Relaxed structures from a DFT study of these cases:
- MoCl5 adsorbed on a full inhibitor layer of butanethiol (bound by BuSH → C4H9S* + ½ H2; 6.5 per nm²) on bare NiAl(110)
- the reaction MoCl5 → MoCl4* + Cl* at a full inhibitor layer of butanethiol (bound by BuSH → C4H9S* + ½ H2; 6.5 per nm²) on bare NiAl(110)
- the reaction [C4H9S]* + MoCl5 → Cl* + [C4H9S]MoCl4 at a full inhibitor layer of butanethiol (bound by BuSH → C4H9S* + ½ H2; 6.5 per nm²) on bare NiAl(110)
- MoCl5 adsorbed on a full inhibitor layer of butanethiol (bound by BuSH → C4H9S* + ½ H2; 6.5 per nm²), less one molecule per cell, on bare NiAl(110)
- the reaction [C4H9S]* + MoCl5 → Cl* + [C4H9S]MoCl4 at a full inhibitor layer of butanethiol (bound by BuSH → C4H9S* + ½ H2; 6.5 per nm²), less one molecule per cell, on bare NiAl(110)
- the reaction MoCl5 → MoCl4* + Cl* at a full inhibitor layer of butanethiol (bound by BuSH → C4H9S* + ½ H2; 6.5 per nm²), less one molecule per cell, on bare NiAl(110)

They can include metastable forms and reference structures, such as a clean host or a free molecule. Learned potentials proposed many of the starting structures, and made any amorphous part.

A slab (Al32C24Cl5H54MoNi32S6, net moment 1.6 μB), relaxed in r2SCAN+rVV10 with the first 32 atoms held:
154
Lattice="11.4299 0 0 -5.7149 8.0822 0 0 0 32.5" pbc="T T F"
Al 1.429 0 6
Al 4.286 0 6
Al 7.144 0 6
Al 10.001 0 6
Ni 0 2.021 6
Ni 2.857 2.021 6
Ni 5.715 2.021 6
Ni 8.572 2.021 6
Al -1.429 4.041 6
Al 1.429 4.041 6
Al 4.286 4.041 6
Al 7.144 4.041 6
Ni -2.857 6.062 6
Ni 0 6.062 6
Ni 2.857 6.062 6
Ni 5.715 6.062 6
Ni 0 0 8.021
Ni 2.857 0 8.021
Ni 5.715 0 8.021
Ni 8.572 0 8.021
Al -1.429 2.021 8.021
Al 1.429 2.021 8.021
Al 4.286 2.021 8.021
Al 7.144 2.021 8.021
Ni -2.857 4.041 8.021
Ni 0 4.041 8.021
Ni 2.858 4.041 8.021
Ni 5.715 4.041 8.021
Al -4.286 6.062 8.021
Al -1.429 6.062 8.021
Al 1.429 6.062 8.021
Al 4.286 6.062 8.021
Al 1.439 0.02 10.037
Al 7.147 0.016 9.973
Al 9.974 0.045 10.008
Al 1.451 4.018 10.024
Al -1.417 4.061 10.037
Al 4.289 4.057 9.972
Al 7.115 4.086 10.007
Al -1.406 8.059 10.026
Ni 0.003 2.036 10.103
Ni 2.91 2.005 10.113
Ni 5.706 2.017 10.089
Ni 8.534 2.061 10.07
Ni 0.054 6.047 10.114
Ni -2.854 6.078 10.103
Ni 2.849 6.057 10.089
Ni 5.676 6.102 10.069
Ni 2.945 3.934 11.946
Ni 5.629 4.025 11.95
Ni 8.516 4.068 11.949
Ni 0.092 7.981 11.95
Ni 2.775 8.065 11.949
Ni 11.373 0.026 11.953
Ni 0.071 3.998 11.989
Ni -2.789 8.041 11.99
Al 4.371 1.94 12.147
Al 1.448 1.983 12.122
Al 9.932 2.072 12.058
Al 7.149 2.159 12.082
Al -1.407 6.028 12.12
Al 1.515 5.982 12.146
Al 7.075 6.113 12.058
Al 4.293 6.197 12.082
S 7.179 0.456 13.695
S 4.305 4.489 13.691
S -2.904 5.247 13.845
S -0.058 1.208 13.85
S 3.31 0.968 13.986
S 0.461 5.006 13.983
H -1.843 3.358 14.837
H 1.982 3.336 14.854
H -4.715 7.416 14.875
H -0.887 7.376 14.853
H 5.587 2.97 14.998
H 2.746 7.036 15.02
C 0.211 0.003 15.228
C -2.62 4.032 15.208
H 7.883 3.462 15.308
C 4.847 3.716 15.29
C 1.187 3.937 15.298
H 5.003 7.508 15.318
C 1.996 7.775 15.304
C -1.691 7.966 15.296
H -2.508 7.284 15.532
H 0.37 3.264 15.557
H 1.108 7.247 15.649
H 3.961 3.197 15.653
H 9.118 1.164 16.014
H 6.265 5.196 15.955
H 5.358 1.219 16.324
H 1.491 1.32 16.312
C 5.391 4.661 16.338
H -1.307 5.322 16.283
H 2.536 5.294 16.274
C 8.225 0.64 16.366
C 4.457 0.638 16.536
C 0.596 0.722 16.504
C -2.205 4.733 16.484
C 1.641 4.716 16.515
H 7.475 1.405 16.587
H 4.644 5.416 16.601
H -0.194 1.426 16.782
H 3.684 1.358 16.823
H -2.982 5.443 16.784
H 0.871 5.442 16.794
H -1.201 3.021 17.275
H 6.476 3.065 17.265
H -0.262 7.036 17.44
H -4.105 7.128 17.362
H 3.557 7.148 17.382
H 2.661 3.07 17.462
C -1.938 3.754 17.619
C 5.759 3.834 17.573
C 2.808 7.908 17.63
C 1.912 3.826 17.723
C -1.005 7.791 17.72
C -4.863 7.857 17.667
H 8.584 3.186 17.831
H 4.875 3.292 17.922
H -1.921 7.236 17.945
H 5.663 7.279 17.879
H 1.907 7.351 17.903
H 1.004 3.269 17.971
H 7.186 5.241 18.427
H 9.907 1.176 18.622
C 6.342 4.624 18.73
H -0.513 4.962 18.724
H 3.317 5.135 18.746
C 8.993 0.624 18.836
H 2.246 1.026 18.764
H 6.094 1.006 18.785
C 1.308 0.491 18.929
C -1.443 4.417 18.895
C 2.38 4.609 18.941
C 5.169 0.453 18.963
H 8.242 1.342 19.173
H 5.6 5.279 19.192
H 1.643 5.358 19.241
H 0.568 1.222 19.263
H 4.421 1.175 19.291
H -2.174 5.122 19.293
H 6.712 3.934 19.492
H -1.263 3.678 19.678
H -4.257 7.869 19.748
H 3.484 8.038 19.675
H 2.55 3.957 19.797
H -0.369 7.853 19.797
Cl 4.652 3.037 21.389
Cl -3.609 5.973 21.542
Cl 4.639 6.219 21.743
Cl 7.776 2.813 21.953
Mo 6.188 4.518 22.233
Cl 6.062 4.539 24.429

A slab (Al32C24Cl5H54MoNi32S6, net moment 1.6 μB), relaxed in r2SCAN+rVV10 with the first 32 atoms held:
154
Lattice="11.4299 0 0 -5.7149 8.0822 0 0 0 32.5" pbc="T T F"
Al 1.429 0 6
Al 4.286 0 6
Al 7.144 0 6
Al 10.001 0 6
Ni 0 2.021 6
Ni 2.857 2.021 6
Ni 5.715 2.021 6
Ni 8.572 2.021 6
Al -1.429 4.041 6
Al 1.429 4.041 6
Al 4.286 4.041 6
Al 7.144 4.041 6
Ni -2.857 6.062 6
Ni 0 6.062 6
Ni 2.857 6.062 6
Ni 5.715 6.062 6
Ni 0 0 8.021
Ni 2.857 0 8.021
Ni 5.715 0 8.021
Ni 8.572 0 8.021
Al -1.429 2.021 8.021
Al 1.429 2.021 8.021
Al 4.286 2.021 8.021
Al 7.144 2.021 8.021
Ni -2.857 4.041 8.021
Ni 0 4.041 8.021
Ni 2.858 4.041 8.021
Ni 5.715 4.041 8.021
Al -4.286 6.062 8.021
Al -1.429 6.062 8.021
Al 1.429 6.062 8.021
Al 4.286 6.062 8.021
Al 1.434 0.031 10.026
Al 7.15 0.026 9.976
Al 9.98 0.052 10.004
Al 1.443 4.034 10.016
Al -1.426 4.076 10.044
Al 4.291 4.066 9.969
Al 7.125 4.096 10.018
Al -1.403 8.075 10.016
Ni 2.906 2.022 10.093
Ni 5.718 2.031 10.09
Ni -0.016 2.055 10.095
Ni 8.535 2.067 10.077
Ni -2.857 6.095 10.099
Ni 0.053 6.064 10.109
Ni 2.851 6.069 10.088
Ni 5.681 6.108 10.063
Ni 11.386 0.041 11.948
Ni 2.929 3.97 11.926
Ni 0.08 8.013 11.946
Ni 2.805 8.065 11.939
Ni 0.068 4.017 11.991
Ni 5.625 4.055 11.952
Ni 8.521 4.107 11.981
Ni -2.796 8.043 11.96
Al 1.44 2.008 12.081
Al 4.346 1.977 12.117
Al 9.929 2.093 12.076
Al 7.147 2.189 12.096
Al -1.398 6.049 12.113
Al 1.509 6.01 12.149
Al 7.073 6.122 12.064
Al 4.302 6.2 12.078
S 7.218 0.449 13.656
S 4.282 4.474 13.702
S -0.079 1.229 13.844
S 3.289 0.976 13.925
S -2.883 5.366 13.882
S 0.468 5.01 13.989
H 5.698 2.988 14.94
H 2.026 3.376 14.875
H -1.827 3.467 14.876
H -1.172 7.284 14.996
H 4.964 7.357 15.072
H -4.71 7.577 15.05
C 0.051 0.002 15.223
C -2.596 4.152 15.245
H 2.864 7.319 15.192
C 4.285 0.224 15.278
H 5.195 0.815 15.338
C 4.892 3.651 15.261
C 1.208 3.954 15.31
C 1.919 7.845 15.333
H 7.902 3.593 15.357
H 1.135 7.108 15.5
H 4.052 3.046 15.605
H 0.406 3.259 15.558
H 6.165 5.242 15.955
H 8.482 1.496 16.292
C 5.35 4.614 16.332
H 2.478 5.386 16.285
H -1.285 5.466 16.294
C 7.682 0.77 16.458
H 6.748 1.333 16.48
C 1.624 4.749 16.531
C -2.172 4.865 16.514
H -3.046 7.678 16.534
C 3.503 0.299 16.576
C -0.015 0.7 16.565
H 10.475 1.253 16.637
H 0.789 1.438 16.625
H 4.534 5.284 16.611
H 3.054 1.292 16.676
H 0.812 5.422 16.826
H -2.955 5.563 16.824
H 6.606 3.129 17.215
H -1.097 3.191 17.312
H 2.754 3.155 17.444
C 5.82 3.812 17.547
C -1.87 3.89 17.647
C 1.973 3.869 17.73
H -0.873 7.124 17.699
H 5.035 7.071 17.689
H -4.67 7.297 17.694
C 4.37 0.024 17.798
C 7.865 0.041 17.795
H 5.182 0.755 17.82
H 8.669 3.289 17.838
H 3.124 7.627 17.798
C 5.812 7.836 17.753
H 5 3.181 17.91
H 1.411 7.321 17.851
H 1.1 3.27 18.005
H 7.121 5.346 18.368
C 6.355 4.644 18.696
H 3.325 5.273 18.693
H -0.515 5.141 18.795
C -1.425 4.555 18.941
C 2.441 4.676 18.932
C 7.731 0.914 19.037
C 3.597 0.098 19.105
C -0.002 0.48 19.087
H 6.744 1.375 19.113
H 8.468 1.715 19.066
H -2.939 7.46 19.131
H 10.479 1.012 19.173
H 0.801 1.211 19.196
H 5.569 5.218 19.19
H 3.172 1.094 19.251
H -2.192 5.219 19.34
H 1.669 5.365 19.279
H 6.822 3.992 19.436
H -1.219 3.81 19.713
H 2.708 4.034 19.772
H 7.878 0.318 19.94
H 5.779 7.867 19.925
H -1.472 7.973 19.96
Cl 4.846 2.774 21.133
Cl -3.999 6.097 21.557
Cl 4.245 5.863 21.815
Cl 7.902 2.972 22.052
Mo 6.048 4.402 22.215
Cl 5.823 4.304 24.406

A slab (Al32C24Cl5H54MoNi32S6, net moment 2.3 μB), relaxed in r2SCAN+rVV10 with the first 32 atoms held:
154
Lattice="11.4299 0 0 -5.7149 8.0822 0 0 0 32.5" pbc="T T F"
Al 1.429 0 6
Al 4.286 0 6
Al 7.144 0 6
Al 10.001 0 6
Ni 0 2.021 6
Ni 2.857 2.021 6
Ni 5.715 2.021 6
Ni 8.572 2.021 6
Al -1.429 4.041 6
Al 1.429 4.041 6
Al 4.286 4.041 6
Al 7.144 4.041 6
Ni -2.857 6.062 6
Ni 0 6.062 6
Ni 2.857 6.062 6
Ni 5.715 6.062 6
Ni 0 0 8.021
Ni 2.857 0 8.021
Ni 5.715 0 8.021
Ni 8.572 0 8.021
Al -1.429 2.021 8.021
Al 1.429 2.021 8.021
Al 4.286 2.021 8.021
Al 7.144 2.021 8.021
Ni -2.857 4.041 8.021
Ni 0 4.041 8.021
Ni 2.858 4.041 8.021
Ni 5.715 4.041 8.021
Al -4.286 6.062 8.021
Al -1.429 6.062 8.021
Al 1.429 6.062 8.021
Al 4.286 6.062 8.021
Al 7.146 0.008 9.956
Ni 5.767 2.058 10.034
Al -1.408 4.05 9.959
Al 1.412 4.013 10.008
Al 4.257 4.042 9.988
Ni -0.008 6.065 10.047
Al -4.291 8.061 10.041
Al -1.393 8.07 10.044
Al 4.261 8.053 10.031
Ni -0.027 1.964 10.111
Ni 2.839 2.012 10.06
Ni 8.578 2.027 10.123
Al 7.193 4.083 10.051
Ni 2.784 6.041 10.087
Ni -2.808 6.083 10.089
Ni 5.716 6.055 10.079
Ni 5.886 0.042 11.916
Ni -0.03 3.856 11.902
Ni 5.612 4.004 11.914
Ni 2.748 7.938 11.92
Ni -2.837 8.023 11.935
Al 4.328 1.989 11.999
Ni 2.834 3.973 11.958
Ni -2.564 4.056 11.959
Ni 5.651 7.941 12.023
Al 1.442 1.942 12.12
Al 9.954 1.893 12.141
Al 7.149 2.211 12.096
Al 1.209 5.914 12.14
Al -4.253 6.038 12.099
Al 4.256 6.006 12.05
S -1.091 5.012 13.457
S 7.2 0.541 13.705
S 6.902 4.293 13.708
S 2.921 1.053 13.839
S 2.697 5.196 13.865
S -0.439 0.879 13.977
H -0.386 7.553 14.782
H -4.138 7.482 14.89
H 3.544 7.556 14.922
H -0.528 3.236 15.008
H -2.234 3.65 15.025
C -1.226 4.073 15.04
H 5.304 5.334 15.168
C 0.559 7.935 15.165
C -3.242 8.011 15.226
H 3.117 3.305 15.274
H 5.239 3.573 15.259
H 1.414 3.741 15.264
C 5.911 4.434 15.266
H -2.433 7.285 15.31
C 4.445 8.021 15.321
C 2.424 4.143 15.362
H 1.173 7.084 15.464
H 5.149 7.232 15.598
H 5.376 1.611 16.004
H 9.163 1.614 16.203
C 6.088 0.834 16.305
H 1.489 1.488 16.302
C -1.021 4.927 16.274
H -0.025 5.376 16.26
H -1.729 5.762 16.265
H 7.524 5.267 16.417
C 2.241 0.716 16.498
C 9.879 0.841 16.504
H 7.032 1.337 16.531
H 7.381 3.52 16.517
C 6.8 4.448 16.491
C 2.633 4.923 16.645
H 3.63 5.369 16.641
H 1.931 5.759 16.696
H 3.159 1.242 16.775
H -0.636 1.369 16.785
H -4.819 7.357 17.339
H -1.035 7.625 17.293
H 2.741 7.601 17.417
C 5.58 0.108 17.551
H -0.516 3.294 17.582
H -2.209 3.692 17.567
C -1.212 4.138 17.565
C 9.344 0.082 17.713
H 5.422 5.519 17.733
C -3.933 7.919 17.653
H 3.129 3.202 17.837
H 5.24 3.782 17.797
C 5.987 4.582 17.772
H 1.448 3.652 17.913
C 2.46 4.065 17.896
H -3.164 7.17 17.872
H 0.604 7.44 17.852
H 4.366 7.418 18.036
H 4.514 1.755 18.478
H 8.295 1.767 18.563
C 5.282 1.021 18.73
H 0.709 1.397 18.715
C -1.027 4.977 18.818
H -1.696 5.839 18.823
C 1.464 0.632 18.909
C 9.004 0.999 18.877
H -0.007 5.358 18.895
H 6.168 1.572 19.049
H 7.396 3.636 19.137
C 6.808 4.552 19.051
H 7.506 5.391 19.099
C 2.727 4.831 19.186
H 2.116 5.736 19.247
H 2.348 1.133 19.307
H 9.889 1.508 19.263
H 3.77 5.14 19.259
H 4.919 0.448 19.586
H 8.55 0.445 19.702
H -1.233 4.401 19.722
H -4.642 8.065 19.695
H 6.164 4.604 19.93
H 2.497 4.219 20.06
Cl -0.058 2.482 21.611
Cl -2.223 6.891 21.607
Cl 4.903 7.101 21.578
Mo -4.313 6.558 22.429
Al 10.514 0.95 22.831
Cl 6.886 4.359 22.908
Cl 0.837 0.105 24.077

A slab (Al32C24Cl5H54MoNi32S6, net moment 4 μB), relaxed in r2SCAN+rVV10 with the first 32 atoms held:
154
Lattice="11.4299 0 0 -5.7149 8.0822 0 0 0 32.5" pbc="T T F"
Al 1.429 0 6
Al 4.286 0 6
Al 7.144 0 6
Al 10.001 0 6
Ni 0 2.021 6
Ni 2.857 2.021 6
Ni 5.715 2.021 6
Ni 8.572 2.021 6
Al -1.429 4.041 6
Al 1.429 4.041 6
Al 4.286 4.041 6
Al 7.144 4.041 6
Ni -2.857 6.062 6
Ni 0 6.062 6
Ni 2.857 6.062 6
Ni 5.715 6.062 6
Ni 0 0 8.021
Ni 2.857 0 8.021
Ni 5.715 0 8.021
Ni 8.572 0 8.021
Al -1.429 2.021 8.021
Al 1.429 2.021 8.021
Al 4.286 2.021 8.021
Al 7.144 2.021 8.021
Ni -2.857 4.041 8.021
Ni 0 4.041 8.021
Ni 2.858 4.041 8.021
Ni 5.715 4.041 8.021
Al -4.286 6.062 8.021
Al -1.429 6.062 8.021
Al 1.429 6.062 8.021
Al 4.286 6.062 8.021
Al 7.144 0.011 9.953
Ni 5.767 2.063 10.03
Al 1.41 4.018 10.012
Al 4.261 4.049 9.995
Al -1.405 4.052 9.955
Al 7.189 4.088 10.049
Ni -0.017 6.07 10.048
Al -4.285 8.067 10.049
Al 4.265 8.054 10.033
Ni -0.027 1.968 10.113
Ni 2.837 2.019 10.061
Ni 8.58 2.029 10.109
Ni 2.782 6.045 10.082
Ni -2.809 6.085 10.094
Ni 5.729 6.064 10.081
Al -1.398 8.076 10.053
Ni 5.891 0.057 11.914
Ni -0.035 3.866 11.908
Ni -2.584 4.047 11.94
Ni 5.625 4.017 11.93
Ni 2.744 7.94 11.918
Al 4.328 2.006 11.99
Ni 2.831 3.986 11.97
Al 4.259 6.014 12.035
Ni -2.839 8.046 11.96
Ni 5.655 7.955 12.035
Al 9.947 1.896 12.14
Al 1.443 1.955 12.125
Al 7.148 2.214 12.085
Al 1.215 5.927 12.118
Al -4.246 6.042 12.115
S -1.154 4.983 13.454
S 7.233 0.573 13.715
S 6.853 4.322 13.763
S 2.917 1.052 13.879
S 2.667 5.21 13.875
S -0.452 0.886 13.996
H -0.483 7.672 14.663
H -4.182 7.501 14.933
H 3.529 7.548 14.936
H -0.6 3.218 15.019
H -2.313 3.613 15.013
C -1.308 4.047 15.033
C 0.479 7.957 15.088
H 1.322 3.777 15.246
H 5.216 5.373 15.19
H 3.019 3.316 15.297
H 5.135 3.613 15.265
C 5.816 4.468 15.286
C -3.286 8.028 15.269
C 4.423 8.027 15.337
C 2.336 4.164 15.363
H 1.011 7.044 15.362
H -2.484 7.299 15.384
H 5.13 7.246 15.629
H 5.367 1.632 15.999
H 9.105 1.608 16.199
H -0.14 5.383 16.249
H -1.85 5.735 16.236
C 6.047 0.815 16.268
H 1.421 1.513 16.309
C -1.127 4.914 16.261
C 2.186 0.76 16.526
C 9.832 0.851 16.512
H 7.01 1.274 16.51
H 7.263 3.531 16.548
C 6.69 4.464 16.524
H 7.426 5.274 16.456
C 2.532 4.956 16.641
H 3.527 5.406 16.635
H 1.828 5.792 16.673
H 3.097 1.305 16.789
H -0.694 1.404 16.785
H -1.098 7.594 17.198
H -4.842 7.382 17.412
H 2.703 7.611 17.438
C 5.518 0.06 17.485
H -0.612 3.3 17.58
H -2.31 3.681 17.56
C -1.317 4.138 17.557
C 9.306 0.096 17.727
C -3.973 7.978 17.701
H 5.138 3.794 17.839
C 5.878 4.6 17.806
H 5.301 5.53 17.759
H 0.53 7.374 17.771
H 3.039 3.271 17.876
H 1.345 3.712 17.93
C 2.357 4.128 17.911
H -3.183 7.273 17.976
H 4.328 7.426 18.039
H 4.437 1.663 18.479
H 8.225 1.748 18.605
C 5.221 0.93 18.694
H 0.603 1.496 18.685
C -1.135 4.98 18.806
H -1.791 5.857 18.794
C 1.356 0.744 18.919
C 8.965 1.002 18.901
H -0.115 5.352 18.903
H 6.099 1.487 19.023
C 6.707 4.584 19.08
H 7.417 5.415 19.111
H 7.296 3.67 19.177
C 2.607 4.934 19.181
H 3.645 5.265 19.241
H 1.974 5.824 19.221
H 2.254 1.267 19.289
H 9.835 1.554 19.266
H 4.9 0.312 19.535
H 0.903 0.039 19.648
H 8.551 0.437 19.739
H -1.369 4.418 19.711
H 6.078 4.654 19.97
H 2.387 4.351 20.078
Al 1.422 1.03 21.39
Cl 0.196 2.678 21.443
Cl 3.491 1.246 21.833
Cl -0.039 6.563 21.771
Mo -2.356 6.679 21.97
Cl -2.867 4.423 22.179
Cl -4.944 7.231 22.152

A slab (Al32C24H54Ni32S6), relaxed in r2SCAN+rVV10 with the first 32 atoms held:
148
Lattice="11.4299 0 0 -5.7149 8.0822 0 0 0 27.5" pbc="T T F"
Al 1.429 0 6
Al 4.286 0 6
Al 7.144 0 6
Al 10.001 0 6
Ni 0 2.021 6
Ni 2.857 2.021 6
Ni 5.715 2.021 6
Ni 8.572 2.021 6
Al -1.429 4.041 6
Al 1.429 4.041 6
Al 4.286 4.041 6
Al 7.144 4.041 6
Ni -2.857 6.062 6
Ni 0 6.062 6
Ni 2.857 6.062 6
Ni 5.715 6.062 6
Ni 0 0 8.021
Ni 2.857 0 8.021
Ni 5.715 0 8.021
Ni 8.572 0 8.021
Al -1.429 2.021 8.021
Al 1.429 2.021 8.021
Al 4.286 2.021 8.021
Al 7.144 2.021 8.021
Ni -2.857 4.041 8.021
Ni 0 4.041 8.021
Ni 2.858 4.041 8.021
Ni 5.715 4.041 8.021
Al -4.286 6.062 8.021
Al -1.429 6.062 8.021
Al 1.429 6.062 8.021
Al 4.286 6.062 8.021
Al 7.145 0.009 9.955
Ni 5.768 2.06 10.031
Al 1.406 4.016 10.013
Al 4.261 4.047 9.992
Al -1.405 4.051 9.961
Al 7.191 4.084 10.049
Al -4.288 8.065 10.045
Al -1.398 8.075 10.046
Al 4.265 8.052 10.032
Ni -0.029 1.967 10.115
Ni 2.835 2.018 10.058
Ni 8.582 2.027 10.11
Ni 2.782 6.043 10.08
Ni -2.81 6.084 10.093
Ni -0.019 6.069 10.051
Ni 5.73 6.06 10.079
Ni 5.885 0.052 11.915
Ni -0.036 3.87 11.921
Ni -2.586 4.046 11.949
Ni 5.626 4.01 11.927
Ni 2.747 7.945 11.92
Ni -2.838 8.035 11.947
Al 4.327 2.001 11.986
Ni 2.831 3.981 11.965
Al 4.26 6.011 12.03
Ni 5.654 7.952 12.033
Al 9.948 1.897 12.14
Al 1.444 1.951 12.121
Al 7.15 2.206 12.086
Al 1.225 5.929 12.11
Al -4.248 6.035 12.113
S -1.163 4.964 13.486
S 7.193 0.551 13.722
S 6.845 4.305 13.764
S 2.919 1.04 13.864
S 2.666 5.2 13.869
S -0.453 0.884 13.993
H -0.475 7.605 14.712
H -4.181 7.468 14.871
H 3.518 7.55 14.908
H -2.342 3.605 15.043
H -0.634 3.193 15.056
C -1.333 4.029 15.066
C 0.482 7.923 15.124
H 1.299 3.764 15.212
H 5.204 5.337 15.2
C -3.287 7.988 15.226
H 2.989 3.28 15.264
H 5.12 3.576 15.251
C 2.317 4.137 15.337
C 5.801 4.43 15.285
H -2.487 7.254 15.324
C 4.416 8.014 15.317
H 1.045 7.029 15.398
H 5.117 7.223 15.598
H 5.347 1.593 16.024
H 9.11 1.588 16.208
C 6.037 0.787 16.298
H 1.423 1.453 16.298
C -1.146 4.894 16.299
H -0.154 5.353 16.286
H -1.861 5.72 16.277
C 2.176 0.684 16.5
C 9.832 0.822 16.507
H 6.995 1.258 16.538
H 7.244 3.477 16.54
C 6.674 4.412 16.524
H 7.411 5.22 16.463
C 2.52 4.907 16.628
H 3.518 5.35 16.629
H 1.822 5.748 16.675
H 3.089 1.212 16.791
H -0.689 1.359 16.793
H -1.11 7.579 17.249
H -4.899 7.326 17.332
H 2.693 7.579 17.414
C 5.513 0.039 17.524
H -0.646 3.262 17.604
H -2.336 3.673 17.602
C -1.336 4.111 17.594
C -4.005 7.876 17.644
C 9.304 0.048 17.709
H 3.012 3.194 17.833
H 5.118 3.74 17.833
C 5.863 4.541 17.806
H 5.296 5.476 17.77
H 0.524 7.351 17.806
H 1.326 3.637 17.886
C 2.337 4.055 17.879
H -3.242 7.119 17.855
H 4.322 7.371 18.007
H 4.464 1.673 18.498
H 8.255 1.704 18.619
C 5.23 0.927 18.726
H 0.642 1.343 18.731
C 1.4 0.578 18.911
C 8.983 0.94 18.899
C -1.13 4.94 18.852
H -0.111 5.327 18.908
H -1.804 5.799 18.881
H 6.122 1.466 19.049
C 6.693 4.512 19.081
H 7.396 5.346 19.113
H 7.276 3.592 19.159
C 2.585 4.832 19.165
H 3.629 5.143 19.247
H 1.974 5.738 19.207
H 2.304 1.094 19.263
H 9.87 1.46 19.266
H 4.874 0.338 19.576
H 8.564 0.366 19.729
H -4.681 8.005 19.709
H -1.312 4.348 19.753
H 2.346 4.231 20.047
H 6.057 4.575 19.967
Al 2.285 1.447 21.874

A slab (Al32C24H54Ni32S6), relaxed in r2SCAN+rVV10 with the first 32 atoms held:
148
Lattice="11.4299 0 0 -5.7149 8.0822 0 0 0 27.5" pbc="T T F"
Al 1.429 0 6
Al 4.286 0 6
Al 7.144 0 6
Al 10.001 0 6
Ni 0 2.021 6
Ni 2.857 2.021 6
Ni 5.715 2.021 6
Ni 8.572 2.021 6
Al -1.429 4.041 6
Al 1.429 4.041 6
Al 4.286 4.041 6
Al 7.144 4.041 6
Ni -2.857 6.062 6
Ni 0 6.062 6
Ni 2.857 6.062 6
Ni 5.715 6.062 6
Ni 0 0 8.021
Ni 2.857 0 8.021
Ni 5.715 0 8.021
Ni 8.572 0 8.021
Al -1.429 2.021 8.021
Al 1.429 2.021 8.021
Al 4.286 2.021 8.021
Al 7.144 2.021 8.021
Ni -2.857 4.041 8.021
Ni 0 4.041 8.021
Ni 2.858 4.041 8.021
Ni 5.715 4.041 8.021
Al -4.286 6.062 8.021
Al -1.429 6.062 8.021
Al 1.429 6.062 8.021
Al 4.286 6.062 8.021
Al 1.446 0.039 10.05
Al 4.302 0.002 10.029
Al 7.14 0.035 9.964
Al 9.98 0.063 10.015
Al 1.438 4.04 10.006
Al -1.417 4.077 10.034
Al 4.297 4.08 9.992
Al 7.117 4.104 10.011
Ni 2.914 2.023 10.112
Ni 5.71 2.042 10.101
Ni 0.01 2.054 10.093
Ni 8.532 2.077 10.05
Ni -2.854 6.097 10.093
Ni 0.045 6.068 10.098
Ni 2.854 6.083 10.082
Ni 5.676 6.128 10.067
Ni 8.469 0.019 11.926
Ni 2.877 3.968 11.906
Ni 0.081 8.005 11.938
Ni 11.376 0.066 11.977
Al 9.937 2.093 12.028
Ni 0.074 4.031 12.001
Ni 5.664 4.026 11.971
Ni -2.9 4.105 11.952
Al 7.079 6.145 12.047
Ni -2.767 8.073 12.035
Al 1.451 2.008 12.103
Al 7.176 2.175 12.081
Al 1.5 6.019 12.12
Al -1.407 6.054 12.099
Al 4.282 6.218 12.088
Al 4.371 1.98 12.164
S 7.175 0.506 13.719
S 4.355 4.574 13.684
S -0.001 1.271 13.88
S -2.901 5.268 13.865
S 0.468 5.036 14.007
S 3.38 0.995 14.063
H 3.458 7.892 14.838
H -1.885 3.336 14.853
H -4.387 7.673 14.913
H 2.027 3.42 14.973
H -0.527 7.766 15.028
H 5.317 7.365 15.117
C 0.373 0.043 15.193
H 7.812 3.426 15.212
C -2.687 3.999 15.189
H 6.03 5.353 15.219
H 2.063 6.863 15.22
C 2.416 7.892 15.152
C 1.159 3.968 15.346
H -2.123 7.098 15.349
C 5.033 4.935 15.374
C -1.538 8.017 15.352
H 0.361 3.246 15.525
H 5.637 2.923 15.609
H 4.385 5.694 15.82
C 5.076 3.667 16.186
H 8.453 1.542 16.348
H 4.062 3.272 16.288
C 7.924 0.592 16.432
H -1.416 5.186 16.428
C -2.375 4.669 16.513
H 2.436 5.215 16.547
C 0.414 0.666 16.571
H 6.863 0.833 16.557
H 1.153 1.47 16.581
C 1.444 4.76 16.613
C 4.153 0.59 16.724
H 4.833 1.437 16.739
H -3.126 5.446 16.702
H 0.729 5.587 16.686
H -0.554 1.132 16.794
H 3.156 0.997 16.925
H 6.595 4.505 17.445
H -3.933 7.376 17.491
H 3.744 7.612 17.513
H -1.511 3.01 17.577
C 5.719 3.864 17.56
H 5.835 6.85 17.552
H 8.183 3.085 17.659
C -2.351 3.702 17.69
H 2.138 6.963 17.712
H -0.143 7.379 17.697
C -4.955 7.731 17.654
C 2.696 7.896 17.654
H -1.8 6.846 17.849
H 6.093 2.901 17.923
H 2.137 3.168 17.899
H 0.404 3.375 17.879
C 1.346 3.927 17.891
C -1.168 7.734 17.86
H 4.303 5.362 18.251
C 4.793 4.453 18.609
H 4.011 3.74 18.877
C 8.253 0.557 18.974
H 8.917 1.419 19.039
C -2.285 4.399 19.041
C 0.625 0.223 19.058
H 7.229 0.918 19.097
H -1.381 4.999 19.143
C 4.44 0.326 19.221
H 1.219 1.134 19.165
C 1.412 4.764 19.164
H -3.141 5.069 19.17
H 0.646 5.543 19.155
H 11.017 0.481 19.273
H 5.02 1.252 19.255
H 2.374 5.263 19.279
H 3.402 0.586 19.442
H 5.337 4.709 19.522
H -4.757 7.596 19.819
H 2.76 7.983 19.819
H -2.299 3.68 19.863
H 1.249 4.147 20.05
H -0.915 7.761 20.024
